Calculated properties

## monoclinic gold oxide AuO (C2/c), neutral point defect V_Au (next to 4 O), O-rich limit, 32-atom supercell
AM05 results
remark: doubtful: it includes the strain energy of another functional's geometry
formation energy: 1.7 eV

## trigonal ZrSSe (P3m1), neutral point defect S_Se (site 1 of 4), 36-atom simulation cell, with respect to the elemental phases
TM results
remark: doubtful: it includes the strain energy of another functional's geometry
formation energy: -0.4 eV

## cubic intermetallic Li2RhGa (F-43m), neutral point defect V_Li (next to 4 Ga and 4 Li), 32-atom simulation cell, with respect to the elemental phases
GGA-PBEsol results
formation energy: 1.1 eV

## monoclinic Ge7Si7C2 (Cm), neutral point defect H_i, 32-atom simulation cell, with respect to the elemental phases
SCAN+rVV10 results
remark: doubtful: it includes the strain energy of another functional's geometry
formation energy: 0.2 eV